Computed values

Crystal & Symmetry & System & Theory & Remark & Ionization potential [eV] \\
\hline
CdHg$_2$SeTe$_2$ & No. 156 & (11$\bar{2}$0)-oriented surface, 6.9 Å film & r²SCAN+rVV10 & - & 5.33 \\
WMoSe$_4$ & No. 12 & isolated sheet, 1 layer & optB88-vdW & - & 5.36 \\
Lu2Si3N4O3 & P-421m & (100) surface, 11.4 Å film & PBE & - & 4.73 \\
SnSb$_2$S$_2$Te$_2$ & No. 160 & isolated sheet, 1 layer & r2SCAN & doubtful & 4.59 \\
Al$_3$NPSb & No. 8 & (010)-oriented surface, 3.6 Å film & r²SCAN+D3(BJ) & - & 5.78 \\
Al$_3$NPAs & No. 156 & (11$\bar{2}$0)-oriented surface, 7.3 Å film & PBEsol & - & 5.31 \\
Mg$_2$SnO$_4$ & No. 55 & (100)-oriented surface, 7.8 Å film & PBE & - & 6.50 \\
In$_2$GaAl$_2$As$_5$ & No. 160 & (11$\bar{2}$0)-oriented surface, 4.1 Å film & PBE+D3(BJ) & - & 5.27 \\
In$_4$Te$_2$SeS & - & isolated sheet & PBE & - & 5.64 \\
LaSbTe & No. 129 & (100)-oriented surface, 8.7 Å film & PBEsol & - & 4.36 \\
LiAgTa$_2$Te$_6$ & No. 12 & (010)-oriented surface, 7.3 Å film & PBE & - & 4.52 \\
ScGaN$_2$ & No. 26 & (010)-oriented surface, 5.9 Å film & PBE & - & 3.76 \\